Computed values

Crystal, Case, Method, Remark, Result
clean Si(001)-(2×1) with a subsurface As atom under the reaction site, "reaction AsH3(g) → AsH2* + H* (dissociative adsorption) at the two atoms of one dimer (bare Si and bare Si), 2.36 nm² simulation cell", transition-state theory on r²SCAN+rVV10, this method missed its lab check on barriers, "log10 of the rate in s⁻¹ per unoccupied site for gas-phase reactant at 1 Torr crossing the barrier at 400 °C 4.4; log10 of the rate in s⁻¹ per unoccupied site for gas-phase reactant at 1 Torr crossing the barrier at 600 °C 3.9; log10 of the rate in s⁻¹ per unoccupied site for gas-phase reactant at 1 Torr crossing the barrier at 800 °C 3.7; log10 of the rate in s⁻¹ per unoccupied site for gas-phase reactant at 1 Torr crossing the barrier at 1000 °C 3.6; lg(k/s⁻¹), adsorbed state → TS, at 400 °C 8.4; lg(k/s⁻¹), adsorbed state → TS, at 600 °C 9.4"
bare monoclinic WO3(001), "ordered monolayer of the phosphonic acid C4H11O3P (R-PO(OH)2 → RPO3H* + H*, R = butyl, H* on a surface anion)", BEEF-vdW on rev-vdW-DF2 geometries, "not checked against measurements; a small difference, which magnifies errors; at one density or more, protons moved, so the layer isn't quite the equation's product", "ΔE per added molecule (1.84 → 3.69 molecules/nm², ΔE < 0 favorable) -1.2 eV"